Calculated properties

* MnCo4Ga2Al (P4/mmm): r²SCAN bulk modulus B 178 GPa
* CsCl-type NdZn: r²SCAN bulk modulus B 57 GPa